First-principles data

Si, Mg at a substitutional site, lowest-energy configuration for each charge state; r²SCAN; relaxation volume of the defect with charge 0: 11.6 Å³; slope of the defect formation energy versus biaxial strain in the (001) plane (tensile positive) for charge state 0: -88 meV/%; lowest slope of formation energy vs. tensile strain among defect orientations, uniaxial stress along [110], charge 0: -53 meV/%; rate of change of the formation energy with uniaxial-stress tensile strain along [110], q = 0, highest value over orientations: -30 meV/%
GaN, interstitial O, lowest-energy configuration for each charge state; DD-r²SCAN (remark: the same atoms are lower as another defect; not checked against measurements); relaxation volume for q = +1, E_F at the VBM: 12.0 Å³; trace of the relaxation volume tensor for q = +1, E_F at the CBM: 18.1 Å³; linear strain dependence of the formation energy under in-plane biaxial tension on (001), defect charge +1, Fermi level pinned at the valence band edge: -280 meV/%; minimum ∂E_form/∂ε over orientations, uniaxial tension along [100] with lateral relaxation, charge state +1, Fermi level at E_v: -119 meV/%; max. dE_f/dε over orientations (uniaxial stress ∥ [100], tensile ε > 0, q = +1, E_F = E_VBM): -44 meV/%